Calculated properties

With r2SCAN, we obtain for Ta2NbMo8 in C2/m an elastic tensor component C46 of 0.3 GPa. Calculations on AgCu3La4 in Pmm2 with r2SCAN yield an elastic tensor component C44 of 14.1 GPa, an elastic tensor component C55 of 5.6 GPa and an elastic tensor component C66 of 15.1 GPa. With r2SCAN, we obtain for CoGe3Y in Cmmm an elastic tensor component C11 of 188 GPa, an elastic tensor component C12 of 83.5 GPa, an elastic tensor component C13 of 47.1 GPa, an elastic tensor component C22 of 240 GPa, an elastic tensor component C23 of 66.4 GPa and an elastic tensor component C33 of 183 GPa. Calculations on Al3Ba3Ga2 in P6_3/mmc with r2SCAN yield an elastic tensor component C11 of 72.7 GPa, an elastic tensor component C12 of 16.4 GPa, an elastic tensor component C13 of 27.8 GPa, an elastic tensor component C33 of 58.1 GPa and an elastic tensor component C44 of 23.8 GPa. With r2SCAN, we obtain for Al3Pt2Zn in Pmc2_1 an elastic tensor component C11 of 281 GPa, an elastic tensor component C12 of 125 GPa, an elastic tensor component C13 of 146 GPa, an elastic tensor component C22 of 254 GPa, an elastic tensor component C23 of 92.8 GPa and an elastic tensor component C33 of 139 GPa. With r²SCAN+U, we obtain for Cr3NiO12Y4 in P-1 an elastic tensor component C11 of 303 GPa, an elastic tensor component C12 of 155 GPa, an elastic tensor component C13 of 124 GPa, an elastic tensor component C22 of 322 GPa, an elastic tensor component C23 of 135 GPa and an elastic tensor component C33 of 330 GPa. With r²SCAN+rVV10, we obtain for C14H12N2O4Pb in P-1 an elastic tensor component C24 of 2.5 GPa, an elastic tensor component C25 of -0.4 GPa, an elastic tensor component C26 of 0.8 GPa, an elastic tensor component C34 of 0.9 GPa, an elastic tensor component C35 of 0.9 GPa and an elastic tensor component C36 of -0.9 GPa. With r²SCAN+rVV10, we obtain for C11H11N5O4 in P-1 an elastic tensor component C11 of 19.1 GPa, an elastic tensor component C12 of 17.9 GPa, an elastic tensor component C13 of 16.6 GPa, an elastic tensor component C22 of 44.4 GPa, an elastic tensor component C23 of 7.7 GPa and an elastic tensor component C33 of 25.3 GPa.